Simulation summary

When Ge₂Si₅C (100) (I-4) (13.2 Å thick film) is calculated with PBEsol, the calculated direct gap Eg,dir is 0.426 eV.